Formula, Case, Method, Remark, Result
"Ge(110), with one H on each top Ge atom", "etch step (*Ge)(*GeH)2Ge(OH) + H2O(g) + NH3(g) → (*Ge)(*GeH)Ge(OH)2 + *GeH2 + NH3(g) (H2O breaking the Ge-Ge chain bond, with NH3 as the proton's relay), 1.36 nm² cell", HSE06-D3(BJ)//r2SCAN+rVV10 with a ωB97M-V cluster correction, not checked against measurements, total adsorption energy of the two co-adsorbed reactants (negative for exothermic adsorption) -0.77 eV; energy of reaction for infinitely separated reactants and products 0.93 eV; energy of the adsorbed products relative to the separated reactants 0.72 eV; E_des of the gaseous product 0.21 eV
"Si(CH3)4 + CF3 → Si(CH2)(CH3)3 + CHF3 (abstraction, gas phase)", -, ωB97M-V//ωB97X-D3(BJ), this method missed its lab check on activation energies, activation enthalpy at 298 K relative to the separated reactants on the doublet surface 31.9 kJ mol⁻¹